- Bi₂Sr₂Te₅ (P3̄m1, No. 164): strained cells' stresses (r2SCAN+rVV10) longitudinal (P-wave) modulus fed into AMSET 59 GPa
- Mg2GeS4 (Pnma): strained cells' stresses (r2SCAN+rVV10) longitudinal (P-wave) modulus fed into AMSET 104 GPa
- AlCuHg₂S₄ (I4̄, No. 82), temperature: 600, bands: hse06, carriers: holes, doping: 19: strained cells' stresses (r2SCAN) longitudinal (P-wave) modulus fed into AMSET 103 GPa
- Tl2CdSnTe4 (I-42m), temperature: 900, bands: hse06, carriers: holes, doping: 19: strained cells' stresses (r2SCAN+rVV10) longitudinal (P-wave) modulus fed into AMSET 46 GPa
- wurtzite-stannite Cu₂MgS₄Si: strained cells' stresses (r2SCAN) longitudinal (P-wave) modulus fed into AMSET 123 GPa
- PbBi2S4 (Pnma): strained cells' stresses (r2SCAN+rVV10) longitudinal (P-wave) modulus fed into AMSET 63 GPa
- Mg₂SSe (R3̄m, No. 166), temperature: 900, bands: hse06, carriers: electrons, doping: 19: strained cells' stresses (r2SCAN+rVV10) longitudinal (P-wave) modulus fed into AMSET 144 GPa
- Cu2SiSe3 (Cc): strained cells' stresses (r2SCAN+rVV10) longitudinal (P-wave) modulus fed into AMSET 117 GPa
- GeLi₂Te₄Tl₂ (Fmm2, No. 42): strained cells' stresses (r2SCAN+rVV10) longitudinal (P-wave) modulus fed into AMSET 43 GPa
- K2HgSnSe4 (I-42m): strained cells' stresses (r2SCAN) longitudinal (P-wave) modulus fed into AMSET 40 GPa
- K₂Se₄W (Pnma, No. 62): strained cells' stresses (r2SCAN+rVV10) longitudinal (P-wave) modulus fed into AMSET 31 GPa
- O₆Sc₂U (P4₂/mnm, No. 136): strained cells' stresses (r2SCAN) longitudinal (P-wave) modulus fed into AMSET 266 GPa
- TlSnSe3 (P-1): strained cells' stresses (r2SCAN+rVV10) longitudinal (P-wave) modulus fed into AMSET 35 GPa
- cinnabar-type HgSe, temperature: 600, carriers: electrons, doping: 19: strained cells' stresses (r2SCAN+rVV10) longitudinal (P-wave) modulus fed into AMSET 44 GPa
- α-La₂S₃: strained cells' stresses (r2SCAN+rVV10) longitudinal (P-wave) modulus fed into AMSET 126 GPa
- ordoñezite (O₆Sb₂Zn): strained cells' stresses (r2SCAN) longitudinal (P-wave) modulus fed into AMSET 325 GPa